First-principles data

Compound  Symmetry  Theory  Average volume per atom [Å^3/atom]
CsGeI2Br  Pmm2  PET-OMat-S (machine-learned potential)  41